Calculated properties

Ni2AgSi4 in R-3m, rhombohedral by r²SCAN => absorption cross section per unit volume of a small sphere in water from 400 to 700 nm 13 μm²/μm³, absorption cross section per unit volume of a small sphere in water from 700 to 1350 nm 7.0 μm²/μm³
MgPd2Ga8 in C2/m, monoclinic by r²SCAN => absorption cross section per unit volume of a small sphere in water from 400 to 700 nm 9.6 μm²/μm³, absorption cross section per unit volume of a small sphere in water from 700 to 1350 nm 2.8 μm²/μm³